Formula & Space group & System & Functional & Remark & Result & measured \\
\hline
Cu₂SiS₃ & - & slab model of the (010) surface, ~11 Å thick, indexed on the ordered crystal's axes & HSEsol & - & ionization potential 5.37 eV & - \\
CoAsP & P2₁/c & - & TPSS & - & calculated band gap 0.35 eV & - \\
Cd₃ZnS₃Te(112̄0) surface & P3m1 & 10.3 Å slab & HSE06 & - & calculated smallest direct gap 2.061 eV & - \\
SnSiGe₂ & Amm2 & neutral Ge-on-Sn antisite defect (GeSn) (next to 4 Ge), 32-site supercell & r2SCAN+SOC & - & calculated gap between filled and empty levels 0.054 eV & - \\
CrMn₃Te₈ & R3̄m & atomically thin sheet, N = 2 layers & HSE03 & - & calculated band gap 0.00 eV & - \\
Nb₄Au(100) surface & C2/m & 6.7 Å slab & LDA & - & density of states within about 0.2 eV of the Fermi level 1.533 states/eV per atom & - \\
Ba₄CuAu₂ & C2/m & - & r2SCAN & - & volume 39.6 Å³ per atom & - \\
HfIn₂(001) surface & I4₁/amd & 20.1 Å slab & PBEsol & - & density of states within about 0.2 eV of the Fermi level 0.371 states/eV per atom & - \\
Ba₂Bi₂Se₅ & P3̄m1 & - & LC-ωPBE & - & calculated widest gap near the Fermi level 5.135 eV; calculated gap between filled and empty levels 5.135 eV & - \\
Gd₆BiO₁₂ & R3̄ & neutral Cu at an interstitial site (Cuᵢ), 38-site supercell & r2SCAN & - & largest spin moment on one atom 6.906 μB & - \\
TaRhCu₂ & I4̄m2 & - & r2SCAN & - & density of states within about 0.4 eV of the Fermi level 0.557 states/eV per atom & - \\
Fe3Pt & P63/mmc & - & HSE06 & doubtful: the cells may be in different spin or electronic states, so their differences needn't come from the stated change & density of states within about 0.4 eV of the Fermi level 0.429 states/eV per atom; spin polarisation near the Fermi level -59.24 %; largest spin moment on one atom 3.335 μB & Fe3Pt (Cu3Au type, Pm-3m): ordered moment 2.7 μB (for Fe, 4.2 K, atomically ordered) \\
SrRhPdP₂ & I4̄m2 & - & r2SCAN & - & density of states within about 0.4 eV of the Fermi level 0.567 states/eV per atom & - \\
Ta₂AgCuAl₂ & Pm & W atom occupying a Ta lattice site (WTa) (next to 2 Ag, 7 Al, 3 Cu and 4 Ta), 1 in every 12 substituted & r2SCAN+D3(BJ)-ATM & - & substitution energy 0.64 eV & - \\
MgAu₈Al₂ & P1̄ & Hg atom occupying an Al lattice site (HgAl), 1 in every 6 substituted & PBEsol & - & density of states within about 0.4 eV of the Fermi level 0.254 states/eV per atom & - \\
IrCo & P-3m1 & (10-10) surface, 9.2 Å film & r2SCAN & - & net moment 1.14 μB per atom & - \\
Mg₂SSe(110) surface & I4̄2d & 12.3 Å slab & PBEsol+D3 & doubtful: it includes the strain energy of another functional's geometry & surface energy 0.77 J/m² & - \\
In₅AlN₅As & P1 & neutral O at an interstitial site (Oᵢ), 24-site supercell & HSE06 & - & density of states within about 0.4 eV of the Fermi level 0.046 states/eV per atom & - \\
Sr₂Bi₂O₂Te₃ & C2/m & - & r2SCAN & - & shortest distance between two atoms 2.118 Å & - \\
TiFeP & P6̄2m & - & rSCAN & - & calculated band gap 0.00 eV & - \\
Ca₂HfZrSb₄ & P2/m & neutral Ca vacancy (VCa) (site 1 of 2), 32-atom cell, chemical potentials of the pure elements & r2SCAN & - & defect formation energy 3.45 eV & - \\
TiAu₃Zn₂(110) surface & P4/mmm & 10.8 Å slab & r2SCAN+D3(BJ)-ATM & - & surface energy 1.36 J/m² & - \\
CaZnF5 & C2/c & - & AM05 & - & density of states within about 0.4 eV of the Fermi level 1.002 states/eV per atom & - \\
Cd₃HgSn₂Si₂P₈ & C2 & - & PBEsol & - & energy of formation -0.07 eV per atom & - \\
ZnV₂O₆ & C2 & Te atom occupying a vanadium lattice site (Te_{V}), 1 in every 8 substituted & mTASK & - & net spin moment of the cell 1 μB; largest spin moment on one atom 0.179 μB & - \\
Mg₂ZnN₂ & C2/m & neutral Mg-on-Zn antisite defect (MgZn), 40-site supercell & r2SCAN & - & mean outward shift of the defect site's first shell of neighbours 0.023 Å; largest shift of a host atom 0.054 Å & - \\
RhPt2Zn & R-3m & (10-10) surface, 7.9 Å film & PBEsol & - & density of states within about 0.2 eV of the Fermi level 1.195 states/eV per atom; largest spin moment on one atom 0.000 μB & - \\
WAlO₄(010) surface & Cmmm & 10.0 Å slab & r2SCAN+rVV10 & - & work function 5.15 eV & - \\
Ba₂SrBr₆ & P31m & neutral interstitial Ba (Baᵢ), 27-site supercell & PBEsol0 & - & calculated widest gap near the Fermi level 4.278 eV & - \\
BaPd₂Au(112̄0) surface & R3̄m & 11.6 Å slab & r2SCAN+SOC & doubtful: it includes the strain energy of another functional's geometry & surface energy 0.95 J/m² & - \\
CrRh₇ & Fm3̄m & - & PBEsol & - & lattice constant a 7.528 Å & - \\
Nb₃W₃Mo₂ & Immm & - & HSE12 & - & density of states within about 0.2 eV of the Fermi level 0.378 states/eV per atom & - \\